First-principles data

Zn3Cu (space group Pmmm) was studied in DFT-PBEsol, where its lowest optical phonon at the zone centre (negative if imaginary) equals 105.7 cm⁻¹, its electron-phonon coupling constant λ equals 0.392 and its electrons' mean free path at 300 K equals 17.24 nm. Within hybrid DFT (HSE06), Cs3KMoWO8 (space group P3m1) is found to have a lowest optical phonon at the zone centre (negative if imaginary) of 15.79 cm⁻¹. MgMoIr2 (space group P4/mmm) was studied in PET-OMat-S (machine-learned potential), where its lowest optical phonon at the zone centre (negative if imaginary) equals 105.2 cm⁻¹. Sc2HfC2 (space group Immm) was studied in DFT (r2SCAN), where its lowest optical phonon at the zone centre (negative if imaginary) equals 124.2 cm⁻¹. ordered Sn0.125Ge0.125Si0.75 (space group Pmm2) (sheared by +4.5% between the [010] and [001] axes) was studied in GFN1-xTB (tight binding), where its lowest optical phonon at the zone centre (negative if imaginary) equals 49.40 cm⁻¹. YTiIr2Al (space group I-4m2) was studied in hybrid DFT (HSE06), where its lowest optical phonon at the zone centre (negative if imaginary) equals 103.8 cm⁻¹. Si3C (space group Imm2) (-4.5% biaxial strain in the (001) plane) was studied in GFN1-xTB (tight binding), where its lowest optical phonon at the zone centre (negative if imaginary) equals 55.32 cm⁻¹. HfZrTiS6 (space group P3m1) (+1.5% uniaxial strain along [11-20]) was studied in PET-OMat-S+D3(BJ) (machine-learned potential), where its lowest optical phonon at the zone centre (negative if imaginary) equals -33.36 cm⁻¹.